Simulation summary

## cubic ZnTiRh2 intermetallic in Fm-3m
PET-OMAD-S (machine-learned potential) results
formation energy: -0.8 eV per atom

## Zn4S3Se in Cmmm
PBE results
formation energy: -0.5 eV per atom

## SrHgPI in Pmm2
PBE+D3(BJ) results
formation energy: -0.8 eV per atom

## monoclinic ordered Cd0.5Hg0.5S0.2Se0.8 in Cm
PW91 results
remark: doubtful: it includes the strain energy of another functional's geometry
formation energy: -0.4 eV per atom